Task: estimate the hybrid DFT (HSE06) result for the Ta3Mo5(100) surface (space group I4/mmm) (9.0 Å thin film).
Answer: calculated band gap 0.00 eV

Q: What does DFT (r2SCAN) give for a Nb dopant on a Si site (Nb_Si) in A15 trimolybdenum silicide (space group Pm-3n) (doped with 25% niobium)?
A: The density of states within about 0.4 eV of the Fermi level is 0.527 states/eV per atom.

Task: estimate the DFT (r2SCAN) result for the Ti6InSb2(10-10) surface (space group P-62m) (12.5 Å thin film).
Answer: mean distance to the nearest neighbour 2.761 Å, distance between the film's outermost nuclei 10.74 Å and shortest distance between two atoms 2.667 Å

Q: What does DFT (r2SCAN) give for neutral interstitial H (H_i) in RhCo3Al4 (space group P4/mmm) (32-atom supercell) (remark: doubtful)?
A: The largest shift of a host atom is 0.090 Å.

Q: What does hybrid DFT (HSE06) give for the ScRhAs(10-10) surface (space group P-62m) (11.4 Å thin film)?
A: The density of states within about 0.2 eV of the Fermi level is 0.508 states/eV per atom.

Task: estimate the DFT (PBEsol) result for SrAuSbTe3 (space group P2_1/m).
Answer: shear modulus (Hill average) 17.23 GPa, Young's modulus (Hill average) 44.53 GPa, Poisson's ratio (Hill average) 0.292, longitudinal speed of sound in a polycrystal 2.854 km/s and transverse speed of sound in a polycrystal 1.547 km/s

Q: What does LDA+U give for a sheet of Mn2GeBr6 (space group C2/m) (1 layer)?
A: The electron affinity is 3.67 eV.

Task: estimate the hybrid DFT (HSE06) result for the Pb2STe(001) surface (space group C2/m) (7.2 Å thin film).
Answer: electron affinity 3.78 eV

Task: estimate the EAM (force field) result for Co3PtAl4 (space group Im-3m).
Answer: volume 13.3 Å³ per atom

Task: estimate the DFT (r2SCAN) result for a Bi dopant on a Hf site (Bi_Hf) in TlCuHfS3 (space group Cmcm) (1 out of 6).
Answer: substitution energy 5.12 eV

Q: What does hybrid DFT (HSE06) give for FePd4Pt4 (space group C2/m)?
A: The calculated band gap is 0.00 eV.

Q: What does DFT (r2SCAN) give for Mg4Ag5AuInHg (space group P2/m)?
A: The mean distance from Ag to its 14 nearest neighbours is 3.075 Å and the mean distance from Au to its 14 nearest neighbours is 3.056 Å.

Q: What does DFT (r2SCAN) give for V3Mn2Fe (space group P4/mmm) (remark: doubtful)?
A: The calculated band gap is 0.00 eV.

Task: estimate the HISS result for the Ag3CuAl3(110) surface (space group I4mm) (8.4 Å thin film) (remark: doubtful: it includes the strain energy of another functional's geometry).
Answer: surface energy 0.96 J/m²

Task: estimate the DFT (r2SCAN) result for the IrCuZnGa(100) surface (space group I-4m2) (9.5 Å thin film).
Answer: surface energy 1.60 J/m²

Task: estimate the DFT (PBEsol) result for an Au dopant on an Ir site (Au_Ir) in TaMnIr2 (space group P4/mmm) (1 out of 16).
Answer: density of states within about 0.4 eV of the Fermi level 0.715 states/eV per atom, spin polarisation near the Fermi level -25.11 %, net spin moment of the cell 13.85 μB and largest spin moment on one atom 2.263 μB